Simulation summary

We ran SCAN on ordered CdTe0.75S0.25 [P-43m] and found that its excess enthalpy over a mechanical mixture of F-43m CdTe and F-43m CdS is 27.17 meV/atom.
When Cd2TeS [P-4m2] is calculated with Stillinger-Weber (force field), the excess enthalpy over a mechanical mixture of F-43m CdTe and F-43m CdS is 37.15 meV/atom.
We ran SCAN on ordered CdTe0.25S0.75 [P-43m] and found that its excess enthalpy over a mechanical mixture of F-43m CdTe and F-43m CdS is 33.75 meV/atom.